When Ti(CH3)Cl3 adsorbed on an aluminum-terminated Al3Ti(110) slab precovered with 17.1 hydrogen atoms per nm² (lateral cell area: 1.4 nm²) is calculated with rev-vdW-DF2 (remark: the search may have missed a lower arrangement of the layer), the sum of net atomic Bader charges over the adsorbate is -0.34 e, the Δφ on adsorption is 0.31 eV and the highest unscaled harmonic adsorbate frequency ω_max is 3027 1/cm.

When an Co atom dissolved interstitially in amorphous Al2SiO5 (mean of per-cell minimum-energy sites) is calculated with r²SCAN (remark: not checked against measurements; a learned potential made the glass), the E(2+/+) - E_VBM is 2.32 eV and the E(+/−) - E_VBM is 3.40 eV.

We ran r2SCAN on HSE06 geometries on a substitutional Ir impurity at the Si site in low quartz (silica) (charge -1, spin 1, about C2 symmetry, nucleus: O with 2 Si at 1.60 to 1.62 Å, 4.34 Å from the atom with the most spin, mean of 2 alike) (remark: in a test radical the isotropic part was over 25% off the all-electron value) and found that its a_iso(¹⁷O) is -1.62 MHz and its ¹⁷O dipolar hyperfine coupling T (A∥ = a_iso + 2T) is -0.46 MHz.

When the reaction Ni(CH3)Cl* + H* → NiCl* + CH4* on Ni(111) is calculated with harmonic transition-state theory on optB88-vdW//rev-vdW-DF2 (remark: the same calculation in rev-vdW-DF2 missed its lab check on barriers; the saddle is only one stage's, and another may be higher; DFT didn't follow the whole path), the log10 of the forward rate constant in site⁻¹ s⁻¹ at 200 °C and unit coverages is 7.5, the log10 of the forward rate constant in site⁻¹ s⁻¹ at 300 °C and unit coverages is 8.6, the log10 of the forward rate constant in site⁻¹ s⁻¹ at 400 °C and unit coverages is 9.4 and the log10 of the reverse rate constant in s⁻¹ at 300 °C, per site at unit coverages is 8.2.

When the aqueous cleavage of the Si-O bond of Si-OH at a corner of the cage Si4O6, whose other corners bear H (a cluster model of SiO2) by HF (3 further explicit waters, etchant at 1 mol/L, associative path) is calculated with LC-ωPBE-D3(BJ)/SMD//B3LYP-D4 (remark: this method missed its lab check), the relative Gibbs energy of the post-reaction complex (25 °C, separated reactants as zero) is 33.9 kJ mol⁻¹.

We ran HSE06 at r2SCAN's lattice on S on O's site in HfZrO4 in Pc (polar orthorhombic phase, Hf and Zr in alternate (001) planes, charge -1, at a 3-fold site of O, C1 symmetry, atom: the defect's S, with 2 Zr, 2 Hf and 5 O as neighbours) and found that its largest wavenumber from the one-atom partial Hessian (rest of the lattice frozen) is 493 1/cm.

We ran r2SCAN+rVV10 with HSE06 band edges on Pd on Ge's site in cristobalite-like GeSe2 in I-42d (in the growth that favours it most, with chemical potentials relative to the elements of -0.69 eV for Pd and -0.63 eV for Ge) (remark: not checked against measurements) and found that its defect formation energy at the valence band maximum (q = +1) is 1.79 eV, its defect formation energy at the valence band maximum (q = 0) is 2.05 eV, its defect formation energy at the valence band maximum (q = -1) is 2.96 eV, its defect formation energy at the valence band maximum (q = -2) is 4.59 eV, its defect formation energy at the valence band maximum (q = -3) is 6.79 eV and its defect formation enthalpy with the Fermi energy at midgap is 1.78 eV.

We ran HSE06 ΔSCF on r2SCAN geometries on a Zn atom (neighbours O at 1.90, 1.97 and 1.98 Å; H at 1.72 Å; nearest metal Ga at 3.01 Å; 1.72 Å from the defect) at an O vacancy holding two H (charge 0; as two H on metals; the missing O was bonded to 1 In, 1 Ga and 1 Zn; nearest metals Ga at 1.7 Å, Zn at 2.0 Å, In at 2.6 Å, Zn at 3.0 Å and In at 3.6 Å) in reduced-density amorphous InGaZnO4 (ρ = 5.24 g cm⁻³) (remark: not checked against measurements; a learned potential made the glass; includes a lasting rearrangement of the glass) and found that its Zn 2p chemical shift in binding energy, referenced to the average of all Zn sites in the defect-free film is -0.11 eV.

When ZnTe (space group F-43m) doped with 5.6×10²⁰ cm⁻³ Li occupying 3.12% of the Zn sublattice (periodic impurity array (q = 0), undoped r2SCAN+rVV10 latt. params., w/o SOC) is calculated with LAK on r2SCAN geometries (remark: not checked against measurements), the change in VBM energy due to doping, with the host atom cores as reference is 0.046 eV, the unfolded weight at the valence band edge Ev is 99 %, the proportion of the VBM wavefunction residing on Li is 0.3 %, the ΔE_CBM (doped minus undoped, host cores aligned) is 0.061 eV, the spectral weight PKm(k) of the conduction band edge state is 92 % and the Li contribution to the conduction band minimum is 0.0 %.

We ran LDA on r2SCAN+rVV10 geometries on an unsupported (101) nanosheet comprising 6 cationic layers of t-Hf0.5Zr0.5O2 (P42/nmc) (indexed on a 3.6 × 3.6 × 5.2 Å cell, Hf and Zr in alternate planes, bare, doped with 1 Ce for Hf per 45 Å² cell, dopants in the middle layers) (remark: not checked against measurements) and found that its E_sol per Ce (fluorite CeO2 → monoclinic HfO2) is 0.220 eV per Ce and its absolute change in vacuum-level offset upon doping is 0.00 eV.

We ran r²SCAN on polar orthorhombic (Pca21) HfO2 with Se on 1.56% of the anion sites (stress-free, Hf32O63Se cell) (remark: not checked against measurements) and found that its B_VRH is 213 GPa and its Hill average of the shear modulus, μH is 112 GPa.

When the product complex of the gas-phase abstraction Al(N(CH3)2)3 + NH2 → Al(CH3NCH2)(N(CH3)2)2 + NH3 (spin-1/2 state) is calculated with ωB97M-V//ωB97X-D3(BJ) (remark: not checked against measurements), the enthalpy at 298 K with respect to the infinitely separated reactants is -170.9 kJ mol⁻¹.

We ran DD-PBE0 on HSE06 geometries on the complex formed by a substitutional Mg impurity at the Si site and a substitutional Ti impurity at the Si site in beta-silicon nitride in P6_3/m (charge -1, spin 1/2, about C1 symmetry, nucleus: N with 3 Si at 1.74 to 1.76 Å, 2.86 Å from the atom with the most spin) and found that its isotropic part of the nitrogen-14 hyperfine tensor is 5.15 MHz, its dipolar hyperfine coupling T of ¹⁴N (A∥ = A_iso + 2T) is 4.36 MHz, its e²Qq/h (¹⁴N) is -1.61 MHz and its spin-up minus spin-down electron count in the atom's Voronoi cell is 0.074 electrons.

We ran harmonic transition-state theory on rev-vdW-DF2 on the surface reaction (CH3)2NNH2(ads) → N(CH3)2(ads) + NH2(ads) on CO-covered Ir(111) (7.8 CO per nm²) (lateral cell area: 1.03 nm²) (remark: this method missed its lab check on clean surfaces' barriers; the layer rearranges into a higher form than its reference, and a lower one may exist; any barrier to entering the layer is left out; may be too fast, as any rise to the separated fragments isn't counted) and found that its decadic logarithm of the reactive sticking coefficient at 300 °C in the absence of blocking by the layer is -0.9.

We ran r2SCAN+rVV10 on rev-vdW-DF2 geometries on an ordered monolayer of the alcohol C18H38O (R-OH → RO* + H*, R = octadecyl, H* on a surface anion) on uncoated rutile-phase TiO2(110) (remark: this kind of calculation missed its lab check; sensitive to the slab's thickness; at one density or more, not every molecule is bonded to the surface; at one density or more, protons moved, so the layer isn't quite the equation's product) and found that its grafting density giving the lowest per-molecule energy (of 2.61, 3.49 and 5.23) is 3.49 molecules/nm².

When fluorinated MgO(111) (13.1 nm⁻² bridging F) after adsorption of 8.7 nm⁻² HF (A = 0.92 nm² per surface cell) is calculated with r2SCAN+rVV10 (remark: a rebuilt layer, which a real surface needn't reach), the pre-modification mean Bader charge of surface Mg that becomes bonded to 1 added F is 1.75 e, the final-state mean Bader charge of surface magnesium bonded to 1 added F is 1.76 e, the pre-modification mean length of intact back-bonds to F and O at surface Mg sites that receive 1 added F is 2.058 Å and the average intact back-bond distance to F and O on the modified surface, for surface Mg coordinated by 1 added F is 2.063 Å.

We ran ωB97M-V/C-PCM//B3LYP-D4 on the wet-etch step in which HF in water breaks the Ti-O bond of the TiO2 cluster model TiF3-OTi(OH)3 (plus 3 explicit H2O, etchant conc. 1 M, route beginning with attachment of the incoming group to the metal) (remark: this method missed its lab check; the change with temperature is unreliable; the metal has fewer neighbors than in many solids, so may react far more easily than its film; the metal may hold too few waters; ωB97M-V's barriers on metals are below measured ones; forms with a further bridge, which can be much lower, were left out) and found that its decadic logarithm of the Eyring–Polanyi rate per bond in s⁻¹ at 80 °C with etchant at 1 mol dm⁻³ is 5.2.

We ran r2SCAN-D4//ωB97X-D3(BJ) on the gas-phase dipolar dissociation TeCl(NiPr2) + e⁻ → TeCl⁻ + NiPr2⁺ (rearranged) + e⁻ (remark: not checked against measurements) and found that its thermochemical threshold at 0 K is 4.31 eV.

When the first transition state in the aqueous cleavage of the Si-O bond of Si(OSiH3)(CH3)2-OSiH3 (a cluster model of a low-k organosilicate) by OH⁻ with N(CH3)4⁺ (3 further explicit waters, etchant at 1 mol/L, its parts already together, associative path; at this point: Si-O forms) is calculated with ωB97M-V/SMD//B3LYP-D4, the WBI of the Si–O bond to the leaving group is 0.69, the net atomic charge of the silicon centre from intrinsic atomic orbitals is 1.66 e, the partial charge on the leaving oxygen from intrinsic atomic orbital analysis is -1.00 e and the Wiberg index of the developing Si···O bond is 0.17.

We ran RPBE//rev-vdW-DF2 on the reaction Ni(Cp)* → Ni* + (Cp)* on Al-terminated Ni2Al3(10-11) (remark: this method puts whole depositions too far uphill) and found that its ΔE_rxn (species adsorbed separately) is 0.89 eV.

We ran LAK on r2SCAN geometries on an O atom (bonded to 1 In, 1 Ga and 2 Zn; 2.49 Å from the defect) at interstitial H (charge -1; as H on metal; nearest metals Zn at 1.7 Å, Ga at 1.9 Å, Ga at 2.8 Å, In at 2.8 Å and Zn at 2.9 Å) in amorphous InGaZnO_x (In/Ga/Zn molar ratio 1/3/6) (remark: such values missed their lab check; a learned potential made the glass; usually not the lowest form at this charge) and found that its ¹⁷O quadrupole coupling constant (C_Q) is -1.95 MHz.

We ran LAK on r2SCAN geometries on a Ga atom (bonded to 4 O; 3.28 Å from the defect) at an O vacancy with one H 2.8 Å away (charge -1; as H on metal; the missing O was bonded to 2 Ga and 1 Zn; the metals nearest to the vacant site are Ga at 1.5 Å, Ga at 1.5 Å, Zn at 2.6 Å, Ga at 3.5 Å and Zn at 3.5 Å) in amorphous Ga-Zn-O with Ga:Zn = 2:1 (remark: such values missed their lab check; a learned potential made the glass; metals trap two of the electrons; the sign means little, as η is near 1) and found that its ⁷¹Ga QCC (C_Q) is -20.3 MHz.

When randomly distributed substitutional Sn on Ru sites in hexagonal Ru (ruthenium) in P6_3/mmc (c = 12.0/100 per lattice site) is calculated with LDA on PBEsol geometries, the Fermi-level DOS per atom is 0.87 states/(eV atom).

We ran r2SCAN on r2SCAN+rVV10 geometries on a freestanding (111)-oriented monoclinic ZrO2 (P21/c) thin film with a thickness of 6 cation layers (without passivation, 1 Si_Zr per 49 Å² cell, dopants in the first subsurface cation plane) (remark: the same calculation in r2SCAN+rVV10 missed its lab check) and found that its segregation energy relative to the film center (negative = favorable) is -0.521 eV per Si.